Computed values

Calculations on ordered Ga0.5Al0.5Cl2 in Pnna with r2SCAN+D4 yield a net magnetic moment of 0.00 μB per atom.
Calculations on Tl4RbTe3 in P4/mmm with r2SCAN+rVV10 yield a net magnetic moment of 0.00 μB per atom.
With r2SCAN meta-GGA, we obtain for Mo3W3Cs4O20 in C2 a net magnetic moment of 0.00 μB per atom.
With r2SCAN meta-GGA, we obtain for B2 RhSm (remark: 4f moments left out) a net magnetic moment of 0.00 μB per atom.
With r2SCAN meta-GGA, we obtain for MgPdGa in Pnma a net magnetic moment of 0.00 μB per atom.
With r2SCAN+rVV10, we obtain for ThBeN2 in I-42d a net magnetic moment of 0.00 μB per atom.
Calculations on SnHf2B3 in P-6m2 with r2SCAN meta-GGA yield a net magnetic moment of 0.00 μB per atom.
Calculations on InRu2Lu in Fm-3m with r2SCAN meta-GGA yield a net magnetic moment of 0.10 μB per atom.